Formula & Space group & Method & Result \\
\hline
Sc5Ga & Cm & r2SCAN & average Sc Bader charge 0.42 e; average Ga Bader charge -2.09 e \\
NaCa₂GaF₈ & Cmmm & r2SCAN shifted to the HSE06 gap & index of refraction along a at a wavelength of 589 nm 1.40; n_b(589 nm) 1.40; index of refraction along c at a wavelength of 589 nm 1.42 \\